Rh4ScZn8 (I4/mmm) / r2SCAN / CIE 1976 lightness: 73 / CIELAB a*: 2 / yellowness (b*): -2 / chroma C*: 3
HNaNiO7P2 (P-1) / HSE06 / theoretical minimum direct band gap: 5.92 eV
C10H10Br2CdN2S2 (Fdd2) / r2SCAN+rVV10 / principal EFG component Vzz at the N site: -2.96 ×10²¹ V/m² / quadrupole asymmetry parameter for nitrogen: 0.84 / magnitude of the N quadrupole coupling constant: 1.46 MHz / highest N NQR frequency: 1.40 MHz / principal EFG component Vzz at the Cd site: -5.86 ×10²¹ V/m² / quadrupole asymmetry parameter for cadmium: 0.46
C7H9ClN4O (P-1) / r2SCAN+rVV10 shifted to the HSE06 gap / static refractive index n(0): 1.77 / high-frequency dielectric constant ε∞: 3.14 / index of refraction at 589 nm: 1.81 / long-wavelength Δn: 0.407 / optical anisotropy Δn (589 nm): 0.455 / Abbe number: 25
InNi2Ta (P4/mmm) / r2SCAN / nickel 3d occupation number per atom: 8.8 / mean energy of the filled nickel 3d states measured from the Fermi level: -2.53 eV / tantalum 5d occupation number per atom: 4.0 / mean energy of the filled tantalum 5d states measured from the Fermi level: -3.41 eV / indium 5s occupation number per atom: 1.1 / mean energy of the filled indium 5s states measured from the Fermi level: -6.72 eV
B2K2O6Ti (R-3m) / r2SCAN / energy offset between the first and second valence bands: 0.41 eV
BaIr2P2 (C2/c) / r2SCAN / unscreened Drude plasma energy: 2.37 eV / lowest bare plasma energy over all polarisations: 1.96 eV / lowest plasmon energy: 15.21 eV / solar absorptivity of the opaque material: 54 % / visible light transmittance of a 10 nm film: 34 % / energy width ΔE of the hyperbolic window: 0.00 eV
SrLaBr5 (P21/m) / r2SCAN+rVV10 / energy offset between the first and second valence bands: 0.14 eV